{"compound": "(111)-oriented Ta2Co6B surface", "space_group": "Fm-3m", "method": "DFT-r2SCAN", "surface energy γ [J/m²]": 2.63}
{"compound": "(10-14)-oriented Ga3Te surface", "space_group": "R-3m", "method": "DFT-PBEsol", "surface energy γ [J/m²]": 0.32}
{"compound": "(211)-oriented Hf2N surface", "space_group": "Pnnm", "method": "DFT-r2SCAN", "surface energy γ [J/m²]": 2.44}
{"compound": "(11-1)-oriented AgCd2GaSe2S2 surface", "space_group": "Cm", "method": "r2SCAN+rVV10", "surface energy γ [J/m²]": 0.37}
{"compound": "(210)-oriented ordered Mg0.8Zn0.2Se surface", "space_group": "I-4", "method": "r2SCAN+rVV10", "surface energy γ [J/m²]": 0.62}
{"compound": "(010)-oriented AlICl2 surface", "space_group": "C2/m", "method": "r2SCAN+rVV10", "surface energy γ [J/m²]": 0.09}
{"compound": "(11-24)-oriented CaPtP surface", "space_group": "P63/mmc", "method": "r2SCAN+rVV10", "surface energy γ [J/m²]": 1.23}
{"compound": "(100)-oriented orthorhombic GeS2 surface", "space_group": "Fdd2", "method": "r2SCAN+rVV10", "surface energy γ [J/m²]": 0.46}
{"compound": "(221)-oriented Cs2NaAsBr6 surface", "space_group": "Fm-3m", "method": "r2SCAN+rVV10", "surface energy γ [J/m²]": 0.30}
{"compound": "(111)-oriented (NO2)TaF6 surface", "space_group": "Cmmm", "method": "r2SCAN+rVV10", "surface energy γ [J/m²]": 0.23}
{"compound": "(001)-oriented La3Mg4Si4 surface", "space_group": "Immm", "method": "DFT-r2SCAN", "surface energy γ [J/m²]": 1.04}
{"compound": "Li3MgAu2", "space_group": "C2/m", "system": "(10-1) surface", "method": "DFT-r2SCAN", "surface energy γ [J/m²]": 0.70}
{"compound": "(001)-oriented Ba2Cu2S3 surface", "space_group": "C2/m", "method": "DFT-r2SCAN", "surface energy γ [J/m²]": 0.37}
{"compound": "SbB3O6", "space_group": "C2", "system": "(11-1) surface", "method": "r2SCAN+rVV10", "surface energy γ [J/m²]": 0.87}
{"compound": "(0001)-oriented FeCoAl surface", "space_group": "P3m1", "method": "DFT-r2SCAN", "surface energy γ [J/m²]": 2.33}
{"compound": "(211)-oriented Ba2S3 surface", "space_group": "I41md", "method": "r2SCAN+rVV10", "surface energy γ [J/m²]": 0.63}
{"compound": "(01-18)-oriented Bi8Te3 surface", "space_group": "R-3m", "method": "DFT-r2SCAN", "surface energy γ [J/m²]": 0.36}
{"compound": "(101)-oriented Nb2C surface", "space_group": "Pnma", "method": "DFT-r2SCAN", "surface energy γ [J/m²]": 2.89}
{"compound": "(102)-oriented chalcopyrite CuBS2 surface", "method": "DFT-r2SCAN", "surface energy γ [J/m²]": 0.46}
{"compound": "(0001)-oriented triple perovskite LiBa3Os2O9 surface", "method": "DFT-r2SCAN", "surface energy γ [J/m²]": 0.61}
{"compound": "(0001)-oriented Pd12Te surface", "space_group": "R-3", "method": "DFT-PBEsol", "surface energy γ [J/m²]": 1.50}
{"compound": "Cu2InAlSe4", "space_group": "I-4", "system": "(121) surface", "method": "r2SCAN+rVV10", "remark": "may be polar", "surface energy γ [J/m²]": 0.71}
{"compound": "(010)-oriented Na2PdSe2 surface", "space_group": "Cmc21", "method": "DFT-r2SCAN", "surface energy γ [J/m²]": 0.50}
{"compound": "(011)-oriented Gd7Ir2Se2 surface", "space_group": "Imm2", "method": "DFT-r2SCAN", "surface energy γ [J/m²]": 0.72}